crystal & space group & case & theory & remark & formation enthalpy [eV per atom] \\
\hline
Sc3SbTe2 & C2/m & C2/m order & vdW-DF2 & doubtful: it includes the strain energy of another functional's geometry & -0.97 \\